Computed values

## Cs2MgI2Br2 in I4/mmm
r²SCAN results
mean electron mass: 0.40 electron masses

## MgTiRhIn in F-43m, same cell size and shape as MgTiRhAl
GGA-PBEsol results
remark: without LO-TO splitting
top optical phonon: 353 cm⁻¹

## Zr in Fm-3m
GGA-PBEsol results
density of states within about 0.4 eV of the Fermi level: 1.417 states/eV per atom

## Fr5HF4 in I4/m
r²SCAN results
lowest optical phonon at the zone centre (negative if imaginary): 36.91 cm⁻¹
mean electronic relative permittivity: 2.611
long-wavelength refractive index (mean over directions): 1.616
birefringence (extraordinary less ordinary index): 0.010

## Ta2TiNi in P4mm
WC results
density of states within about 0.2 eV of the Fermi level: 0.822 states/eV per atom
mean Fermi velocity: 2.145 10⁵ m/s

## NaSc2BiO6 in R3
SevenNet-0 (machine-learned potential) results
remark: without LO-TO splitting
top optical phonon: 608 cm⁻¹

## MgCdHg4Te6 in P3m1, +1.5% (0001) biaxial strain, out-of-plane dimension fixed
GGA-PBEsol results
energy relative to the unstrained cell: 4.461 meV/atom
mean in-plane stress, positive in tension: 1.341 GPa

## Rb5NaO2Te in P4/mmm
TM results
hole mass (harmonic mean over directions): 2.438 m_e

## AlRuGa in Pmmm
PBEsol+DMFT results
largest lasting moment of a d shell in the paramagnet: 0.050 μB
largest instantaneous moment of a d shell: 1.398 μB
mass enhancement of the quasiparticles: 1.085

## Y10PN in P2/m
PET-OMat-S (machine-learned potential) results
lowest optical phonon at the zone centre (negative if imaginary): 35.36 cm⁻¹

## SiGe in R-3m, -0.75% biaxial strain in the (0001) plane
B1WC results
calculated smallest direct gap: 1.380 eV

## Mn2GeSe4 in Cmmm
DFT-LDA results
remark: not the ground state
density of states within about 0.2 eV of the Fermi level: 0.480 states/eV per atom
largest spin moment on one atom: 3.920 μB

## Na2AcScSe4 in P2/m
HSE results
calculated band gap: 2.6 eV

## Ca2AuO2Br in R-3m
BEEF-vdW results
bulk modulus: 55 GPa

## ZrSi2CGe2 in Imm2, biaxially strained by +1.5% in the (100) plane
PET-OMat-S (machine-learned potential) results
lowest optical phonon at the zone centre (negative if imaginary): 55.43 cm⁻¹

## Pb2Zn3S2Se3 in R3m
r²SCAN results
energy of formation: -0.7 eV per atom

## LaRhGe in I41md
HSE results
remark: doubtful: it includes the strain energy of another functional's geometry
energy of formation: -1.0 eV per atom

## TiNH in F-43m, strained +4.5% in shear between [001] and [110]
GGA-PBEsol results
energy relative to the unstrained cell: 0.206 meV/atom
shear stress: 1.688 GPa

## Sn2Ge3Se2Te3 in R3m
r²SCAN+rVV10 results
mean electron mass: 0.34 electron masses

## RbMg4PAs2 in P4/mmm
optPBE-vdW results
hole mass (harmonic mean over directions): 0.751 m_e
shear modulus (Hill average): 17.71 GPa
Young's modulus (Hill average): 44.28 GPa
elastic constant C11: 83.80 GPa
elastic constant C12: 14.07 GPa

## CaLaNi2As2 in P-3m1
PBEsol+DMFT results
largest lasting moment of a d shell in the paramagnet: 0.085 μB
largest instantaneous moment of a d shell: 0.967 μB
mass enhancement of the quasiparticles: 1.330

## RbAuTeSe2 in C2/c
r²SCAN results
density: 5.722 g/cm³
mean distance to the nearest neighbour: 2.667 Å
lattice constant a: 6.912 Å
lattice constant b: 12.42 Å
lattice constant c: 7.835 Å
β of the conventional cell: 101.4 °

## ordered Si0.5Ge0.125Sn0.375 in R3m
GGA-PBEsol results
elastic Debye temperature: 283.7 K

## Cu3TaS2Te2 in Cmm2
r²SCAN results
static permittivity: 8